According to r²SCAN+rVV10, a free-standing (111) film of 5 cation layers cut from polar orthorhombic (Pca21) ZrO2 (polar axis c, at -1.5% biaxial strain, bare) (remark: not checked against measurements; includes the effect of the field from its faces' net charge) has an excess normal force per unit width per face along the 7.07 Å cell edge (positive in tension) of 3.10 N/m, an excess stress per surface transverse to the 7.07 Å cell edge (positive values tensile) of 4.27 N/m and an abs. excess shear stress (per face, along the 7.07 Å cell axis) of 0.18 N/m.